DFT results

## monoclinic ZrO2(-111) hydroxylated to 4.5 bridged OH groups/nm², surface Zr atom (bonded to 7 O; 1.6 Å below the adsorbate-free surface's top heavy atom) beside reacted H2O2 (split into HO2 (on Zr) and H (on O)), surface coverage 0.75 nm⁻²
PBEsol ΔSCF on r²SCAN+rVV10 geometries results
remark: its lab check passed, but had no case like this; other products may be lower; less sure for a transition metal in a compound
Zr 3d5/2 BE shift from the substrate signal: -0.17 eV